HSE06 gives tetragonal Rb2PdF5 (space group #123) a calculated lowest direct bandgap of 2.99 eV. HSE06 with spin-orbit coupling where it matters, at 300 K gives Cu2CdSiTeSe3 (space group Cm) a density of states effective mass of holes calculated with the HSE06 hybrid functional of 0.51 m_e. r2SCAN+rVV10 gives YWB4 (space group Pbam) a formation energy from the elements of -0.65 eV per atom. r2SCAN+rVV10 gives interstitial N in monoclinic La2Co (space group #12) a binding energy of a single interstitial N atom of 2.68 eV, a partial atomic volume of a single added N atom of -11.3 Å^3 and a N-induced change in net cell magnetic moment (one atom added) of 0.00 Bohr magnetons. r2SCAN+rVV10 predicts that a (112) slab of tetragonal BePbP2 (space group #122) (remark: from the mean of two faces 0.9 eV apart; about 0.4 eV more on a face of like energy; a learned potential puts a cut that couldn't be used 0.07 J/m² lower) has an electron affinity at the semilocal level of 4.46 eV and an ionisation potential from a semi-local functional of 4.75 eV. r2SCAN gives tetragonal Sr3In2O6 (space group #139) a (001) surface energy (lowest-energy termination) of 0.915 J/m². r2SCAN predicts that the (111) surface of Ba2PrGaS5 (space group Fmmm) has a surface energy of 0.56 J/m². r2SCAN+rVV10 gives (As3S4)(AsF6) (space group Pbcm) a formation energy from the elements of -1.31 eV per atom. r2SCAN predicts that interstitial S in α-pentatantalum trisilicide has a binding energy of a single interstitial S atom of -3.28 eV, a partial atomic volume of a single added S atom of 19.9 Å^3 and a S-induced change in net cell magnetic moment (one atom added) of 0.00 Bohr magnetons. HSE06 gives rhombohedral MgZnSeS (space group #160) a calculated bandgap energy of 3.04 eV. r2SCAN+rVV10, without spin-orbit coupling, averaged at 300 K, over all directions gives CdMnI4 (space group C2/m) an average hole effective mass of 0.99 m_e. r2SCAN gives a (10-12) slab of hexagonal Zr5Sb3N (space group #193) a surface energy of 1.18 J/m². r2SCAN+rVV10 predicts that Ra5Nb4O15 (space group P-3m1) has a net spin moment of 0.00 μ_B/atom. revTPSS gives monoclinic FeCo6 (space group #12) an atomic volume of 10.7 A^3/atom. r2SCAN gives a (10-10) slab of 2H-calcium digermanide a surface energy of 0.77 J/m². r2SCAN predicts that the (110) surface of MgNiO2 (space group P4/mmm) has an E_vac − E_VBM of 4.57 eV. Experimentally, LiCoO2 (R-3m) has a density of 5.05 g/cm³ (layered rhombohedral). r2SCAN predicts that layered lithium cobalt oxide has a theoretical density of 5.12 g/cm³ and an energy of cohesion of 4.75 eV per atom. r2SCAN predicts that Sc8In7RhF48 (space group R-3) has an atomic volume of 14.9 A^3/atom. HSE06 gives ZrSi2O6 (space group C2/c) a calculated lowest direct bandgap of 6.91 eV. DD-r2SCANH with spin-orbit coupling gives orthorhombic BaCuInS3 (space group #63) a calculated bandgap energy of 1.57 eV. r2SCAN gives monoclinic Na2Cu4In3 (space group #12) a net spin moment of 0.00 μ_B/atom. In experiments on WSi2 (I4/mmm), the formation enthalpy is -91.8 kJ/mol. r2SCAN+rVV10 predicts that hexagonal WSi2 (space group P6222) (no spin) has a formation energy from the elements of -0.26 eV per atom. r2SCAN+rVV10 predicts that a (201) slab of monoclinic Sn5S7 (space group #12) has a surface energy of 0.30 J/m². r2SCAN predicts that rhombohedral Zr2NiAl3 (space group #166) has a shear modulus of elasticity of 95 GPa and a Young's modulus of 230 GPa.